Simulation summary

1. β-Si₃N₄(0001) slab terminated by 6.0 NH₂ and 6.0 NH per square nanometer of surface, surface N atom (bonded to 2 H, and to Si of the adsorbate; accepting an H bond from N, donating an H bond to N; 0.9 Å above the adsorbate-free surface's top heavy atom) beside reacted SiCl2 (turned into Cl2H2NSi (with NH2 from the slab, on Si)), θ = 0.67 nm⁻²: r2SCAN+rVV10 (remark: other products may be lower) bond length N-H 1.01 Å, bond length N-Si (to the adsorbate) 1.71 Å, hydrogen-bond length from H to its acceptor (accepted from N) 2.22 Å, hydrogen-bond length from H to its acceptor (donated to N) 2.34 Å
2. wurtzite GaN (P63mc), W on Ga's site, net spin 0 μB at charge +3 and 1 μB at charge +2: HISS (remark: such barriers missed their lab check, and real ones can be far lower) Marcus capture barrier (electron capture at charge +3) 0.92 eV, classical capture barrier from the configuration-coordinate curves (hole capture at charge +2) 0.31 eV, Marcus capture barrier (hole capture at charge +2) 0.31 eV